Calculated properties

## zinc-blende beryllium telluride
HSE06 hybrid DFT results
theoretical band gap E_g: 2.7 eV
experiment: band gap 2.8 eV (zinc blende, 300 K, indirect, optical reflection)

## (C2H5)3SnN(CH3)2 (T = 350 °C)
B3LYP-D3(BJ) saddle energies with OrbMol vibrations in transition-state theory and a hole-coating simulation results
log10 hole-coating exposure (Pa·s): 1.56
base-10 logarithm of the coverage fraction on the slower surface: -2.49

## orthorhombic Sn2Ta (Fddd)
r2SCAN meta-GGA results
volumetric mass density: 10.36 g/cm3
ΔE vs. competing phases: 47 meV per atom
energy of cohesion: 4.82 eV per atom
density of states at the Fermi energy: 0.51 per eV per atom

## Cs4LiSiO4 (P-1), (1-20) surface
DFT (PBE) results
vacuum work function: 1.8 eV

## phosphorus-doped ZnTe containing 10 mol% CdTe, with a dopant concentration of 10^16.65 cm⁻³, after growth in 10^0 bar of hydrogen at 800 °C and anion share 0.2
VASP (PBEsol with hybrid band edges) results
log10 hole carrier concentration (cm-3): 16.68
acceptor binding energy: 0.0452 eV
log₁₀(solubility/cm⁻³): 18.88
dopant chemical potential relative to saturation: -0.930 eV

## ThNiSb (F-43m)
r2SCAN meta-GGA results
formation enthalpy: -0.8 eV per atom

## HO–Si–Si(O)–CN dimers at +1% strain
Quantum ESPRESSO (PBE, equivalent core) results
Si 2p chemical shift for the right-hand atom: 0.87 eV

## monoclinic lithium metagermanate (C2/m)
PBE0 results
magnetic moment: 0.0 μB/atom

## Rh/Ru(0001) at +1.5% strain, 220 °C
RPBE results
d-band center ε_d: -1.78 eV
lowest swap energy with the first subsurface layer: 0.45 eV
energy change upon adsorption of CO: -1.54 eV

## monoclinic N2O8TlY (P2/c)
r2SCAN+rVV10 results
average volume per atom: 12 Å^3/atom

## BaLaAl6 (P4/nmm), interstitial H
r2SCAN meta-GGA results
binding energy of an extra hydrogen atom to the host lattice: 0.62 eV
ΔV_rel(H_i): -2.0 Å^3
net spin moment change of the simulation cell after inserting one hydrogen atom: 1.25 μB

## orthorhombic Rh2Te (Cmcm)
r2SCAN meta-GGA results
magnetic moment: 0.0 μB/atom

## monoclinic Br2Cl4K2Zr (C2/m)
r2SCAN+rVV10 results
magnetic moment: 0.0 μB/atom

## LiSb2AsO8 (Cmmm)
r2SCAN+rVV10 results
magnetic moment: 0.0 μB/atom

## LaIr2 (Fd-3m)
r2SCAN meta-GGA results
volumetric mass density: 15.22 g/cm3
ΔE vs. competing phases: -117 meV per atom
energy of cohesion: 6.84 eV per atom
density of states at the Fermi energy: 0.31 per eV per atom

## Na2CeO3 (C2/m)
r2SCAN meta-GGA results
formation enthalpy: -2.7 eV per atom

## orthorhombic germanium monosulfide (Pca21)
rev-vdW-DF2 results
formation enthalpy: -0.3 eV per atom
experiment: GeS (orthorhombic, Pnma): formation enthalpy -69 kJ/mol

## rhombohedral H8La8NaS6 (R-3m)
r2SCAN meta-GGA results
ΔE vs. competing phases: 18 meV per atom
density of states at the Fermi energy: 0.10 per eV per atom

## rhombohedral O2RbSm (R-3m)
r2SCAN meta-GGA results
volumetric mass density: 6.10 g/cm3
ΔE vs. competing phases: -111 meV per atom

## hexagonal IIr2Sr2 (P-6m2)
DFT (PBEsol) results
theoretical band gap E_g: 0.0 eV

## hexagonal F6Rb2Th (P-62m)
HSE06 hybrid DFT results
theoretical smallest direct band-gap energy E_g,dir: 8.78 eV

## tetragonal HfNi2Pb2Sc (P-4m2)
r2SCAN meta-GGA results
average volume per atom: 20 Å^3/atom

## cubic AcBa2Pb (Fm-3m)
r2SCAN+rVV10 results
average volume per atom: 42 Å^3/atom

## monoclinic As2CaF13H (P21/c)
r2SCAN meta-GGA results
magnetic moment: 0.0 μB/atom